DFT results

According to DFT-r2SCAN, an O atom (bonded to 1 In and 3 Zn; to 1 Ga and 2 Zn without the defect; 2.38 Å from the defect) at interstitial H (charge -1; as a hydroxyl; nearest metals Zn at 2.4 Å, Zn at 2.5 Å, In at 2.7 Å, Zn at 2.8 Å and Zn at 3.3 Å) in amorphous phase of In-Ga-Zn-O with 1:1:2 cation stoichiometry (remark: not checked against measurements; a learned potential made the glass; metals trap two of the electrons, and in HSE06 such forms are almost never as stable as charge +1; includes a lasting rearrangement of the glass; without the cell's charged background, about 0.2 eV higher per unit of positive charge; with the core hole its sign may differ) has an initial-state chemical shift of the O 1s binding energy from its mean in the defect-free film of -0.04 eV and a defect-induced initial-state shift in the O 1s binding energy of the same atom of 0.07 eV.
At the DFT-r2SCAN level, an O atom (bonded to 1 In and 2 Ga; 2.73 Å from the defect) at interstitial H (charge -1; as a hydroxyl; nearest metals Zn at 2.4 Å, In at 2.6 Å, In at 3.0 Å, Ga at 3.2 Å and Ga at 3.2 Å) in a-InGaZnO4 at a low density of 5.24 g/cm³ (remark: not checked against measurements; a learned potential made the glass; metals trap two of the electrons, and in HSE06 such forms are almost never as stable as charge +1; includes a lasting rearrangement of the glass; without the cell's charged background, about 0.2 eV higher per unit of positive charge; with the core hole its sign may differ) shows an initial-state chemical shift of the O 1s binding energy from its mean in the defect-free film of 0.26 eV and a defect-induced initial-state shift in the O 1s binding energy of the same atom of 0.01 eV.
At the DFT-r2SCAN level, an O atom (bonded to 3 In; 3.25 Å from the defect) at an O vacancy (charge +2; the missing O was bonded to 1 In, 1 Ga and 2 Zn; nearest metals In at 2.3 Å, Zn at 2.4 Å, Zn at 2.5 Å, Ga at 3.1 Å and Zn at 3.2 Å) in amorphous In-Ga-Zn oxide (In:Ga:Zn = 4:1:1) (remark: not checked against measurements; a learned potential made the glass; includes a lasting rearrangement of the glass; without the cell's charged background, about 0.2 eV higher per unit of positive charge; with the core hole its sign may differ) shows an initial-state chemical shift of the O 1s binding energy from its mean in the defect-free film of -0.44 eV and a defect-induced initial-state shift in the O 1s binding energy of the same atom of 0.42 eV.
According to DFT-r2SCAN, an O atom (bonded to 2 In and 1 Ga; to 2 In, 1 Ga and 1 Zn without the defect; 3.08 Å from the defect) at interstitial H (charge -1; as a hydroxyl; nearest metals Ga at 2.4 Å, In at 2.7 Å, In at 2.9 Å, Zn at 2.9 Å and In at 3.1 Å) in amorphous phase of In-Ga-Zn-O with 2:1:1 cation stoichiometry (remark: not checked against measurements; a learned potential made the glass; the structure isn't a minimum in HSE06; it may ionize in a larger cell; metals trap two of the electrons, and in HSE06 such forms are almost never as stable as charge +1; includes a lasting rearrangement of the glass; without the cell's charged background, about 0.2 eV higher per unit of positive charge; with the core hole its sign may differ) has an initial-state chemical shift of the O 1s binding energy from its mean in the defect-free film of -0.45 eV and a defect-induced initial-state shift in the O 1s binding energy of the same atom of -0.66 eV.